DFT results

rev-vdW-DF2 gives the surface reaction CH3CHC(O)CHCCC(ads) + O(ads) → CH2CHC(O)CHCCC(ads) + OH(ads) on Ir(211) (remark: this method missed its lab check) an E_a relative to separately adsorbed reactants of 1.96 eV.
rev-vdW-DF2 gives the surface reaction CHC(O)O(ads) + O(ads) → CC(O)O(ads) + OH(ads) on Mo(321) (remark: this method missed its lab check) an E_a relative to separately adsorbed reactants of 1.14 eV.
optB88-vdW//rev-vdW-DF2 gives the reaction step from RuOF4* and AlH3* to AlH3F* and RuOF3* on the Ru(0001) facet (remark: the same calculation in rev-vdW-DF2 missed its lab check) an E_a relative to separately adsorbed reactants of 0.15 eV.
optB88-vdW//rev-vdW-DF2 predicts that the reaction Rh(acac)(cod)* + O* → Rh(cyclo[CCH2CH2CHCHCH2CH2CH])(acac)* + OH* on Rh(211) (acac: acetylacetonate, cod: 1,5-cyclooctadiene) (remark: the same calculation in rev-vdW-DF2 missed its lab check) has an E_a relative to separately adsorbed reactants of 1.10 eV.